DFT results

r2SCAN gives BaPtPd2 (C2/m) an electronic density of states near the Fermi level (within about 0.4 eV) of 0.571 states/eV per atom. r2SCAN predicts that a neutral C vacancy (site 1 of 2) in Zr8C3N4 (C2/m) (30-atom cell) has an electronic density of states near the Fermi level (within about 0.4 eV) of 0.293 states/eV per atom.